With PET-OMat-S (machine-learned potential), we obtain for Al$_{2}$Co$_{8}$TiW (P3m1, no. 156) an arithmetic mean of the Voigt and Reuss shear moduli of 73.44 GPa, a Young's modulus (Voigt–Reuss–Hill average) of 193.5 GPa, a second-order elastic constant C$_{11}$ of 297.5 GPa, a second-order elastic constant C$_{12}$ of 127.8 GPa, a second-order elastic constant C$_{13}$ of 108.0 GPa and a second-order elastic constant C$_{33}$ of 306.4 GPa.
Calculations on Mo8Ni (I4/mmm) (on the lattice of V8Ni) with HSE06 yield a calculated VBM–CBM gap of 0.00 eV.